ScTe2 [P-3m1]; r2SCAN+rVV10; formation energy per atom -1.04 eV/atom